First-principles data

ordered NaBr0.75Cl0.25 (Pm-3m), +2% biaxial strain in the (001) plane, other dimensions held by SCAN → hole effective mass (harmonic mean over directions) 1.111 m_0, strain energy per atom 0.042 meV atom⁻¹, avg. in-plane stress (+ = tension) 1.092 GPa
MgZn5Se3Te3 (P3m1), +3.38% shear strain between [11-20] and [0001] by vdW-DF-cx (remark: doubtful: the differences between the cells may be largely numerical noise or rounding) → hole effective mass (harmonic mean over directions) 0.255 m_0
ordered Hg0.5Zn0.5Se (P3m1) by mBJ → hole effective mass (harmonic mean over directions) 0.321 m_0
ordered Mg0.2Zn0.8O (C2/m), +2.25% uniaxial strain along [001], other dimensions held by r2SCAN (remark: doubtful) → hole effective mass (harmonic mean over directions) 0.905 m_0
In2GaAlN4 (P3m1), +0.5% biaxial strain in the (0001) plane by PBE → hole effective mass (harmonic mean over directions) 0.299 m_0
SrAl2SnO6 (P-3m1) by PBE (remark: doubtful) → hole effective mass (harmonic mean over directions) 3.986 m_0
InGaAlP3 (P3m1) by PBE → hole effective mass (harmonic mean over directions) 0.242 m_0, VRH shear modulus G 41.20 GPa, E_VRH 103.7 GPa, elastic stiffness coefficient c11 132.8 GPa, elastic stiffness coefficient c12 43.57 GPa
BiSeI (Pnma) by PBE+D3(BJ) (remark: doubtful) → hole effective mass (harmonic mean over directions) 0.583 m_0
ScAlO3 (R3c) by WC → hole effective mass (harmonic mean over directions) 1.071 m_0
ScInO3 (R32), -1% biaxial strain in the (0001) plane by PBE (remark: doubtful) → hole effective mass (harmonic mean over directions) 1.415 m_0
Ba2SrHf3O9 (P4/mmm) by LDA (remark: doubtful) → hole effective mass (harmonic mean over directions) 1.182 m_0
MgCdZn2O4 (Amm2), +0.75% uniaxial strain along [010] by PBE+D4 → hole effective mass (harmonic mean over directions) 0.501 m_0, strain energy per atom 0.222 meV atom⁻¹, uniaxial tensile stress (negative in compression) 0.687 GPa
ordered AlSe0.25S0.75 (P-3m1), P-3m1 order with 17% unlike pairs by RPBE+D3 → hole effective mass (harmonic mean over directions) 0.647 m_0, relative energy vs. P3m1 ordering 0.005 meV atom⁻¹
AgYS2 (R-3m) by GLLB-SC (remark: doubtful) → hole effective mass (harmonic mean over directions) 0.637 m_0
SrAl2TiO6 (R32) by PBE → hole effective mass (harmonic mean over directions) 1.389 m_0
ZnSnCSe (I212121) by r²SCAN+D3(BJ) (remark: doubtful: the gap is so narrow that the bands may be inverted) → hole effective mass (harmonic mean over directions) 0.113 m_0
MgHf2O5 (Cmcm) by PBE (remark: doubtful) → hole effective mass (harmonic mean over directions) 1.045 m_0
Mg3ZnS4 (R-3m), at 6 GPa by PBE → hole effective mass (harmonic mean over directions) 0.949 m_0
ordered Mg0.5Zn0.5O (P3m1), +1.6% uniaxial strain along [0001], other dimensions held by PBE → hole effective mass (harmonic mean over directions) 0.967 m_0, strain energy per atom 1.507 meV atom⁻¹, uniaxial tensile stress (negative in compression) 2.760 GPa
In3Al3PAs5 (Cm), -3% uniaxial strain along [001] by LDA → hole effective mass (harmonic mean over directions) 0.124 m_0
Ce3HfO8 (P4/mmm), at 1.5 GPa by PBE (remark: doubtful) → hole effective mass (harmonic mean over directions) 1.503 m_0
Li7NbO6 (R3), +3% biaxial strain in the (10-10) plane, other dimensions held by PBE (remark: doubtful) → hole effective mass (harmonic mean over directions) 1.354 m_0
Sr2ZrPbO6 (Fm-3m) by r2SCAN (remark: doubtful) → hole effective mass (harmonic mean over directions) 1.299 m_0
BaNiF4 (Cmc21) by PBEsol (remark: doubtful) → hole effective mass (harmonic mean over directions) 9.331 m_0
In6P5As (C222), +2.4% biaxial strain in the (001) plane by r2SCAN → hole effective mass (harmonic mean over directions) 0.115 m_0, strain energy per atom 8.054 meV atom⁻¹, avg. in-plane stress (+ = tension) 2.029 GPa
Mg5CdO6 (C2/m), -0.75% biaxial strain in the (001) plane by PBEsol (remark: doubtful) → hole effective mass (harmonic mean over directions) 3.115 m_0
LaYAl2O6 (I-42m), -4.5% uniaxial strain along [001] by PBEsol (remark: doubtful) → hole effective mass (harmonic mean over directions) 1.879 m_0
ordered In0.625Al0.375N (C2/m), +0.5% biaxial strain in the (010) plane by r2SCAN → hole effective mass (harmonic mean over directions) 0.697 m_0, strain energy per atom 0.686 meV atom⁻¹, avg. in-plane stress (+ = tension) 2.261 GPa
MoSeTe, sheet by LDA → hole effective mass (harmonic mean over directions) 0.819 m_0
GeSiS2Se2 (C2), C2 order with 50% unlike pairs by LDA → hole effective mass (harmonic mean over directions) 0.512 m_0, E_rel (reference: C2 ordering, 67% unlike pairs) 2.562 meV atom⁻¹
NaKNiF4 (I4mm) by vdW-DF → hole effective mass (harmonic mean over directions) 1.278 m_0, largest on-site spin moment 1.707 μB
Sc2InN3 (P-3m1), at 4.5 GPa by MS2 → hole effective mass (harmonic mean over directions) 0.409 m_0